r²SCAN+rVV10 run on GaAs(110) surface with every top-layer Ga capped by one OH and every top-layer As capped by one H, reaction O-H* + Si2Cl6 → O-Si(SiCl3)Cl2* + HCl (first ligand exchange; SiCl3 = trichlorosilyl), 1.35 nm² cell finished: d(Si-O) of the new bond, product = 1.58 Å